Formula & Space group & System & Theory & Remark & Result \\
\hline
Rh3Fe & P63/mmc & - & PBEsol & - & volume 13 Å³ per atom \\
indium suboxide & - & atomically thin sheet, double layer, interlayer rotation 180°, In–In eclipsed across the interface & r²SCAN+D3(BJ) & doubtful & binding energy of the two layers 0.447 J/m² \\